crystal, symmetry, system, experimental value, theory, remark, result
orthorhombic W₂SiGe₃(010), Amm2, slab thickness = 7.0 Å, -, PBE, -, γ_surf 1.75 J m⁻²
zinc-blende AlAs, F-43m, "(110) surface, 16.1 Å film", bulk AlAs (F-43m): smallest direct gap = 3.13 eV (Gamma-Gamma), HSE06@PBE, -, calculated minimum vertical band gap 2.244 eV
Ti2CuAl, Pmmm, "(110) surface, 4.6 Å film", -, r2SCAN, "doubtful: the cells may differ in a second way, such as a distortion that only some of them made, so their differences needn't come from the stated change", film thickness (nucleus to nucleus) 3.297 angstrom
hexagonal MoSeTe, P6₃mc, "nanosheet, 2 ML", -, LDA, -, conduction-band effective mass 0.60 m_0
trigonal TaW₃S₆Te₂, P3m1, -, -, LDA, doubtful: it includes the strain energy of another functional's geometry, E_form -0.78 eV per atom
BiSbSeTe2, C2/m, "Br substituting for Te (next to 1 Bi and 2 Sb), 12.5% Br", -, r2SCAN+D3(BJ), -, unit-cell edge length a 20.42 angstrom; b 4.322 angstrom; c-axis lattice parameter 7.347 angstrom; average nearest-neighbor distance at the 3-coordinate dopant site 3.078 angstrom; relative variation of the volume per atom 0.704 %
orthorhombic In₄GaAs₅, Imm2, -, -, PBE, -, bulk modulus B 50 GPa
trigonal InGaN₂(11-20), P3m1, slab thickness = 5.0 Å, -, RPBE, -, IP 4.95 eV
Cd2HgZnSe4, P1, "Ag substituting for Hg, 1 in 4", -, PBE, -, unit-cell edge length a 4.267 angstrom; b 7.453 angstrom; c-axis lattice parameter 7.470 angstrom; average nearest-neighbor distance at the 4-coordinate dopant site 2.653 angstrom; relative variation of the volume per atom -0.884 %
Nb3Au, Pm-3n, -, -, LDA, -, density of states within about 0.4 eV of the Fermi energy 1.178 states/eV per atom
spinel MgRh₂O₄, -, "neutral vacancy on the Rh sublattice, calculated in a cell of 28 atoms", -, PBE, -, average outward displacement of the defect's nearest neighbors 0.181 angstrom; largest displacement magnitude among host-lattice atoms 0.245 angstrom
TiZr3S8, R-3m, -, -, SCAN, -, calculated band gap Eg 0.24 eV
3C-elemental silver(001), -, slab thickness = 10.4 Å, "work function = 4.64 eV (fcc, single crystal, (001) face)", LDA, -, work function φ 4.62 eV
TiTaSi4, F222, -, -, rSCAN, -, density of states within about 0.2 eV of the Fermi energy 0.247 states/eV per atom
rhombohedral NiPt(11-20), R-3m, slab thickness = 5.4 Å, -, PBEsol, -, density of states within about 0.2 eV of the Fermi energy 1.829 states/eV per atom; spin polarization near EF -68.23 %; largest local magnetic moment (spin contribution) 0.904 μB
Ru3Ga, P63/mmc, "Al substituting for Ga, 1 in 6", -, PBE, -, unit-cell edge length a 5.452 angstrom; c-axis lattice parameter 4.354 angstrom; average nearest-neighbor distance at the 12-coordinate dopant site 2.690 angstrom; relative variation of the volume per atom -0.149 %
monoclinic HfZrSeS₅, Pm, "nanosheet, 1L nanosheet", -, PBE+D3(BJ), doubtful, conduction band minimum below the vacuum level 4.80 eV
tetragonal Ba₃CaF₄Cl₄, I4mm, "neutral vacancy on the Cl sublattice (13-fold site), 24-atom simulation cell, with respect to the elemental phases", -, r2SCAN+D4, -, ΔEf 5.01 eV
diamond cubic silicon, -, "neutral native Si interstitial, 54-atom simulation cell, with respect to the elemental phases", -, PBE, doubtful, ΔEf 3.45 eV
tetragonal CsKH₂F₄(100), I422, slab thickness = 8.9 Å, -, PBEsol, "doubtful: the cells may differ in a second way, such as a distortion that only some of them made, so their differences needn't come from the stated change", γ_surf 0.12 J m⁻²
C40 chromium disilicide(0001), -, slab thickness = 4.2 Å, -, r2SCAN, -, γ_surf 1.76 J m⁻²
NaCl-type tin monoselenide(001), -, slab thickness = 8.9 Å, -, PBE, doubtful: it includes the strain energy of another functional's geometry, γ_surf 0.19 J m⁻²
tetragonal WSi2, I4/mmm, "Re substituting for W, 1 in 9", -, PBE, doubtful: it includes the strain energy of another functional's geometry, energy of substitution 0.25 eV
rhombohedral Y₂Sc₂AlN₅, R-3m, "neutral vacancy on the Sc sublattice, calculated in a cell of 30 atoms", -, PBEsol, "doubtful: the moment doesn't fit the electron count, so bands are partly filled on this k-mesh", total spin moment per cell 1.933 μB; largest local magnetic moment (spin contribution) 0.216 μB
monoclinic ThPd₄Al₈, C2/m, "neutral vacancy on the Al sublattice (10-fold site), calculated in a cell of 26 atoms", -, r2SCAN, -, density of states within about 0.4 eV of the Fermi energy 0.336 states/eV per atom
orthorhombic BO₂N, Pmm2, "nanosheet, 2 ML", -, SevenNet-0+D3(BJ) (machine-learned potential), -, cleaving energy 0.03 J m⁻²
tetragonal ZrTi₄N₅(001), I4/m, slab thickness = 8.6 Å, -, r2SCAN, doubtful: it includes the strain energy of another functional's geometry, γ_surf 1.44 J m⁻²
FeCo2Pd5, Pm, -, -, EAM (force field), -, V/N 13.6 Å³/atom
tetragonal TiRhCoAl, P4mm, -, -, PET-OMat-S (machine-learned potential), -, Voigt–Reuss–Hill shear modulus 68.09 GPa; Hill Young's modulus EH 180.4 GPa; elastic stiffness c11 239.9 GPa; elastic stiffness c12 135.6 GPa; elastic stiffness c13 144.4 GPa; elastic stiffness c33 216.7 GPa
rhombohedral Sb₂Se₂Te, R3m, "nanosheet, 3 ML", -, PBE+D3(BJ), -, average nearest-neighbour interatomic distance 2.909 angstrom; thickness t measured between outermost atomic centres 26.15 angstrom; average interlayer spacing 9.598 angstrom
cubic BaCaZrTiO₆, F-43m, -, -, r2SCAN, -, conduction-band effective mass 0.64 m_0
monoclinic InGa₂N₃(010), Cm, slab thickness = 10.0 Å, -, PBE+D3(BJ), -, conduction band minimum below the vacuum level 4.27 eV